monoclinic Zr12Sc8KC16S2Cl6 (C2/m, monoclinic) by DFT-r2SCAN => mean atomic volume 17 Å³/atom
tetragonal Zr2Y2NaKO8 (P-42_1m, tetragonal) by DFT-r2SCAN => mean atomic volume 15 Å³/atom